DFT results

With PBEsol+SOC, we obtain for VMo2TaSe8 (P3m1) a N(E) within ~0.4 eV of E_F of 0.312 states/eV per atom, a largest atomic spin magnetic moment of 0.889 μ_B and a maximum absolute local orbital moment of 0.008 μ_B.

With hybrid DFT (HSE06), we obtain for monoclinic Co3Fe2Re3 (No. 6) a N(E) within ~0.4 eV of E_F of 0.513 states/eV per atom, a spin polarization P close to the Fermi level of -12.84 % and a largest atomic spin magnetic moment of 3.213 μ_B.

With r²SCAN+rVV10, we obtain for rhombohedral Al2B5N4P3 (No. 160) a N(E) within ~0.4 eV of E_F of 0.102 states/eV per atom.

With vdW-DF2, we obtain for cubic Ni15Mn (No. 221) a N(E) within ~0.4 eV of E_F of 2.051 states/eV per atom, a spin polarization P close to the Fermi level of -42.78 % and a largest atomic spin magnetic moment of 3.323 μ_B.

With r²SCAN+rVV10, we obtain for tetragonal Al3Ir8CoTi4 (No. 123) (at 8 gigapascals) a N(E) within ~0.4 eV of E_F of 0.575 states/eV per atom, a spin polarization P close to the Fermi level of -14.94 % and a largest atomic spin magnetic moment of 2.210 μ_B.

Calculations on Pd3NiSn2Sb6 (R-3) with DFT-PBEsol yield a N(E) within ~0.4 eV of E_F of 0.438 states/eV per atom.

With DFT-PBEsol, we obtain for Sr4In4AsP3 (Pm) a N(E) within ~0.4 eV of E_F of 0.218 states/eV per atom.

Calculations on cubic In4Pt4Co4Zr3Hf (No. 215) with DFT-PBEsol yield a N(E) within ~0.4 eV of E_F of 0.694 states/eV per atom, a spin polarization P close to the Fermi level of -19.36 %, a c11 of 162.6 GPa, a c12 of 171.8 GPa, a c44 of 85.92 GPa and a largest atomic spin magnetic moment of 1.148 μ_B.

With hybrid DFT (HSE06), we obtain for orthorhombic Sn3Pd2Ni6Sb (No. 25) (uniaxial strain ε = -0.5% along [001]) a N(E) within ~0.4 eV of E_F of 0.430 states/eV per atom, a total energy per atom referenced to zero strain of 0.110 meV per atom and a σ_uniaxial (tensile > 0) of -0.608 GPa.

With DFT (r2SCAN), we obtain for monoclinic Mo9Ta2 (No. 12) (sheared by +2.25% between the [001] and [010] axes) a N(E) within ~0.4 eV of E_F of 0.481 states/eV per atom, a total energy per atom referenced to zero strain of 2.697 meV per atom and a shear stress of 2.391 GPa.

Calculations on Hf3ZrFe4 (P4/mmm) with DFT (r2SCAN) yield a N(E) within ~0.4 eV of E_F of 0.438 states/eV per atom.

With DFT-PBEsol, we obtain for trigonal Sn2Co3Ni6Pd (No. 164) (in the PdNi6Au3Sn2 lattice) a N(E) within ~0.4 eV of E_F of 1.480 states/eV per atom, a spin polarization P close to the Fermi level of -61.56 % and a largest atomic spin magnetic moment of 1.907 μ_B.